Computed values

Ca4RhPd3 (P4/mmm), neutral Rh vacancy defect (Vac_Rh), 32-atom cell, from the pure elements; SG4 (remark: doubtful: it includes the strain energy of another functional's geometry); defect formation energy: 0.04 eV
Y5SnSi2 (I4/mcm), neutral Si vacancy defect (Vac_Si), 32-atom cell, from the pure elements; r2SCAN; defect formation energy: 2.87 eV
K2HgSnSe4 (I-42m), neutral Se vacancy defect (Vac_Se), 32-atom cell, from the pure elements; r2SCAN; defect formation energy: 1.42 eV
HfTi5In6 (Immm), neutral In vacancy defect (Vac_In) (next to 2 Hf, 4 In and 6 Ti), 36-atom cell, from the pure elements; SevenNet-0 (machine-learned potential); defect formation energy: 1.79 eV